RbKCl2 (P4/mmm), 1 + 1 superlattice
functional: GGA-PBEsol
calculated energy gap: 4.63 eV

Cu2InGaO4 (P-6m2), 2 + 2 superlattice
functional: GGA-PBE
enthalpy of formation: -1.19 eV per atom